## sapphire (aluminum(III) oxide), V_O–Mg_Al center, total spin moment of 1 μB in the 0 charge state and 0 μB in the -1 charge state
HSE06 hybrid DFT results
transition level above valence band (0/-1): 4.65 eV
transition level below conduction band (0/-1): 3.47 eV

## Sb substitutional at the S site of freestanding single-layer 1T-PtS₂
r2SCAN+rVV10 with spin–orbit coupling results
remark: such values missed their lab check
transition level above valence band (+1/0): 0.04 eV
transition level below conduction band (+1/0): 1.97 eV
transition level relative to the vacuum level (+1/0): -6.55 eV
transition level above valence band (0/-1): 1.03 eV
transition level below conduction band (0/-1): 0.99 eV
transition level relative to the vacuum level (0/-1): -5.57 eV

## hafnon (hafnium(IV) silicate), Ti_Hf–P_Si center, most stable configuration of each charge state
r2SCAN meta-GGA results
remark: not checked against measurements
transition level above valence band (+1/0): 3.05 eV
pressure coefficient of the transition level's height above the valence band (+1/0): 32 meV/GPa
pressure coefficient of the transition level's depth below the conduction band (+1/0): -7 meV/GPa

## cubic yttrium sesquioxide, Hf_Y–Al_Y center, most stable configuration of each charge state
HSE06 hybrid DFT results
remark: not checked against measurements
transition level above valence band (0/-1): 5.37 eV
pressure coefficient of the transition level's height above the valence band (0/-1): 80 meV/GPa
pressure coefficient of the transition level's depth below the conduction band (0/-1): -51 meV/GPa

## diarsenic triselenide (space group C2/m), Pb_As, at the 4i position with 3 Se nearest neighbours at 2.47 Å on average
DD-RSH-CAM + a hydrogenic model with r2SCAN's band mass results
remark: spin-orbit coupling matters here, and is left out; this method missed its lab check
transition level above valence band (0/-1): 0.00 eV
transition level below conduction band (0/-1): 0.94 eV

## zinc-blende gallium monophosphide, V_P, total spin moment of 0 μB in the -1 charge state and 1 μB in the -2 charge state
HISS results
remark: one charge is never the lowest (negative U); this method missed its lab check
transition level above valence band (-1/-2): 2.40 eV
transition level below conduction band (-1/-2): 0.14 eV

## C (space group Fd-3m), Co on C's site, net spin 2 μB at charge -1 and 3 μB at charge -2
r2SCAN meta-GGA results
remark: this method missed its lab check
transition level above valence band (-1/-2): 4.15 eV
transition level below conduction band (-1/-2): 0.21 eV

## hexagonal lanthanum sesquioxide, C_O, spin magnetic moments of 0 and 1 μB in charge states +6 and +5, respectively, metastable in charge state +6
HSE06 hybrid DFT results
remark: one charge is never the lowest (negative U); an unsure charge correction
transition level above valence band (+6/+5): 2.92 eV
transition level below conduction band (+6/+5): 2.32 eV

## Mg₃CdTe₄ (space group P4̄3m), K_Cd, alloy with an ordered atomic arrangement
r2SCAN+rVV10 with HSE06 band edges + a polaron self-interaction correction results
remark: spin-orbit coupling matters here, and is left out; not converged with the cell's size; the host's gap may be too narrow; this method missed its lab check
transition level above valence band (0/-1): 0.90 eV
transition level below conduction band (0/-1): 1.85 eV

## tetragonal BaTiO3 (space group P4mm), Mn on Ti's site
HSE06 hybrid DFT results
remark: the perfect host is probably unstable at 0 K; less sure for a partly filled d or f shell; a charge may not be stable; the host's gap is unsure; this method missed its lab check
transition level above valence band (-2/-3): 3.31 eV
transition level below conduction band (-2/-3): 0.04 eV

## rock-salt magnesium monoxide, Hg_Mg, total spin moment of 2 μB in the +2 charge state and 1 μB in the +1 charge state
DD-r2SCAN results
transition level above valence band (+2/+1): 1.41 eV
transition level below conduction band (+2/+1): 7.21 eV

## wurtzite aluminium nitride, V_N–Ge_Al center, total spin moment of 0 μB in the -2 charge state and 1 μB in the -3 charge state
r2SCAN meta-GGA results
remark: this method missed its lab check
transition level above valence band (-2/-3): 4.15 eV
transition level below conduction band (-2/-3): 0.75 eV

## Ga3AlP4 (space group P-43m), Rh on Ga's site, an ordered alloy
HSE06 hybrid DFT results
remark: less sure for a partly filled d or f shell; a lower state may be missing
transition level above valence band (+1/0): 0.54 eV
transition level below conduction band (+1/0): 1.75 eV
transition level above valence band (0/-1): 1.14 eV
transition level below conduction band (0/-1): 1.15 eV

## 4H-carborundum (space group P6₃mc), V_Si–C_Si center, hexagonal and quasi-cubic Si sites, net spin 0 μB at charge 0 and 1 μB at charge -1, metastable configuration at charge -1
DD-r2SCAN results
remark: the spin is unsure; may be a broken-symmetry spin state
transition level above valence band (0/-1): 1.77 eV
transition level below conduction band (0/-1): 1.73 eV

## zinc-blende InP (space group F-43m), Cu on In's site, net spin 2 μB at charge 0 and 1 μB at charge -1
HISS results
remark: this method missed its lab check
transition level above valence band (0/-1): 0.28 eV
transition level below conduction band (0/-1): 1.45 eV
experiment: InP (F-43m): defect level above the valence band = 0.06 eV (for Cu, acceptor)

## Al₈SbAs₇ (space group F4̄3m), Zr_Al, ordered alloy, 16e site, CN = 4 (As), mean bond 2.48 Å
HSE06 hybrid DFT results
remark: less sure for a partly filled d or f shell; this method missed its lab check
transition level above valence band (+1/0): 1.11 eV
transition level below conduction band (+1/0): 0.56 eV